Calculated properties

crystal  space group  case  theory  remark  result
m-HfO2  -  S_O-Ta_Hf associate, charge -1, spin 1, on the O site with 3 Hf at a mean 2.08 Å, about C1 symmetry, nucleus: Hf with 7 O at 2.06 to 2.25 Å, 3.32 Å from the atom with the most spin  HSE06  -  net unpaired spin inside the atomic Voronoi polyhedron 0.017 electrons; d-orbital spin population in the atom's PAW sphere 0.015 electrons
4H-SiC  P63mc  Be on Si's site next to interstitial F, 4H polytype, charge 0, spin 1/2, on the hexagonal site of Si, about Cs symmetry, nucleus: Si with 4 C at 1.85 to 1.91 Å, 1.85 Å from the atom with the most spin, mean of 2 alike  DD-PBE0 on HSE06 geometries  -  net unpaired spin inside the atomic Voronoi polyhedron 0.005 electrons
diamond cubic Si  Fd-3m  Se on Si's site next to interstitial H, charge 0, spin 1/2, about C3v symmetry, nucleus: Se with 3 Si at 2.45 Å, part of the defect, 2.45 Å from the atom with the most spin  HSE06  the cell is far too small for this state  net unpaired spin inside the atomic Voronoi polyhedron 0.043 electrons; site-projected net spin of s character (PAW sphere) 0.026 electrons; integrated p spin density inside the atomic PAW sphere -0.001 electrons; d-orbital spin population in the atom's PAW sphere 0.003 electrons
ordered Hf0.5Zr0.5O2  #7  Sc_Hf-Ti_Hf associate, polar orthorhombic phase, Hf and Zr in alternate (001) planes, charge 0, spin 1/2, about C1 symmetry, nucleus: Ti with 7 O at 1.86 to 2.34 Å, part of the defect, 2.16 Å from the atom with the most spin  r2SCAN on HSE06 geometries  a lower, rearranged state exists  net unpaired spin inside the atomic Voronoi polyhedron -0.030 electrons
wurtzite GaN  #186  Cd_Ga-F_N associate, charge 0, spin 1/2, about C1 symmetry, nucleus: Cd with 3 N at 2.15 to 2.18 Å and 1 F at 2.36 Å, part of the defect, 3.13 Å from the atom with the most spin  HSE06  this charge is never the stable one  net unpaired spin inside the atomic Voronoi polyhedron 0.111 electrons; site-projected net spin of s character (PAW sphere) 0.024 electrons; integrated p spin density inside the atomic PAW sphere 0.032 electrons; d-orbital spin population in the atom's PAW sphere 0.006 electrons; f-orbital spin population in the atom's PAW sphere 0.002 electrons